DFT results

Calculations on Fe₅Pt₄Ni₄ (I4/m) with PBEsol yield a formation energy of -0.1 eV/atom. Calculations on Ir₂Co₃ (I4/mmm) with PBEsol yield a formation energy of 0.1 eV/atom. With LDA, we obtain for Zr₂CrTi₂Mn (Cmcm) (remark: doubtful: it includes the strain energy of another functional's geometry) a formation energy of -0.1 eV/atom. With WC, we obtain for Hf₃Mn₂Pd (P4/mmm) (remark: doubtful: it includes the strain energy of another functional's geometry) a formation energy of -0.4 eV/atom. Calculations on SrCu₂GeSe₄ (P3₂21) with MS0 (remark: doubtful: the cell isn't fully relaxed) yield a formation energy of -0.7 eV/atom. With PBEsol, we obtain for PbMgSe₂ (R-3m) (P-1-ordered, unlike-pair fraction 50%) a formation energy of -0.9 eV/atom. Calculations on Mn₃Al₂B₂ (Cmmm) (ferromagnetic order) with HSE06 (remark: doubtful: it includes the strain energy of another functional's geometry) yield a formation energy of 0.1 eV/atom. With PBEsol, we obtain for Mg₅Pd₃ (Cmmm) a formation energy of -0.5 eV/atom. With r²SCAN, we obtain for Ti₄Ag₃Au₅ (I4mm) a formation energy of -0.2 eV/atom. With r²SCAN, we obtain for Sn₂ZnS₂Se (Cmc2₁) a formation energy of -0.5 eV/atom. With MACE-MPA-0 (machine-learned potential), we obtain for SrNiPdAlSi (Pma2) a formation energy of -0.6 eV/atom. With HSE06, we obtain for Sr3Sb2P (P-62m) (remark: doubtful: it includes the strain energy of another functional's geometry) a formation energy of -1.1 eV/atom. With SevenNet-0 (machine-learned potential), we obtain for Y₄IrS₃ (Cmmm) a formation energy of -1.7 eV/atom. With PBEsol, we obtain for LaZrCo₂Ge₂ (P-3m1) a formation energy of -0.7 eV/atom. With PET-OMat-S (machine-learned potential), we obtain for EuC2 (C2/c) a formation energy of -0.1 eV/atom. Experimentally, EuC2 (phase not stated) has a formation enthalpy of -15 kcal/mol (298 K). With rev-vdW-DF2, we obtain for Pb5Se2I6 (C2/m) a formation energy of -0.8 eV/atom. With r²SCAN, we obtain for Y2CuZn4Ga3 (P-4m2) a formation energy of -0.5 eV/atom. With PBEsol+D3(BJ), we obtain for SrCd₂F₆ (C2/m) (remark: doubtful: it includes the strain energy of another functional's geometry) a formation energy of -2.7 eV/atom. With PET-OMat-S (machine-learned potential), we obtain for tungsten mononitride (P6₃/mmc) a formation energy of -0.1 eV/atom. When WN (δ, WC-type, P-6m2) is measured, the formation enthalpy is -24.5 kJ/mol, or -0.127 eV/atom (298 K). Calculations on MnRh₂Al₄ (P4/mmm) with PBEsol yield a formation energy of -0.7 eV/atom. With optB86b-vdW, we obtain for TiW3S7Te (P3m1) a formation energy of -0.9 eV/atom. Calculations on TiAu₃ (Pmmn) with PBEsol yield a formation energy of -0.4 eV/atom. Calculations on rocksalt uranium monoantimonide with MS0 yield a formation energy of 0.1 eV/atom. In experiments on it, the formation enthalpy is -139 kJ/mol (298.15 K, direct reaction calorimetry). With PBEsol, we obtain for La2YCu3O6 (C2/m) a formation energy of -2.4 eV/atom.